DFT results

Q: What does rev-vdW-DF2 give for CH$_2$CHCH(CH$_2$)O(a) → CH$_2$CCH(CH$_2$)O(a) + H(a) on the Rh(100) facet (remark: not checked against measurements)?
A: The reaction energy at infinite separation of the adsorbed species is 0.19 eV.

Task: estimate the rev-vdW-DF2//r2SCAN+rVV10 result for the reaction S(g) → S(surface) on S-adsorbed NiSi(010) (0.9 atoms/nm² on the bare surface, Pnma setting with b shortest) (1.13 nm² surface cell) (remark: not checked against measurements; a rebuilt layer, which a real surface needn't reach; the starting surface has a lower form).
Answer: integral reaction energy at this coverage, averaged from zero coverage -5.11 eV